| Crystal | System | Method | Remark | Energy of solution of Lu from cubic bixbyite Lu$_2$O$_3$, releasing monoclinic HfO$_2$ [eV per Lu] | Doping-induced shift of the dopant-side vacuum level relative to the far-side vacuum level [eV] |
|---|---|---|---|---|---|
| slab model of the tetragonal Hf$_{0.5}$Zr$_{0.5}$O$_2$ (101) surface (P42/nmc, free-standing, 6 cation layers) | hkl for a, b, c = 3.6, 3.6, 5.2 Å, Hf and Zr on alternating planes, no adsorbates, 2 Lu_Hf and 1 V_O in each 45 Å² surface cell, dopants in cation layer 1 | r²SCAN on r²SCAN+rVV10 geometries | not checked against measurements; the doped film is only metastable | -0.525 | -0.30 |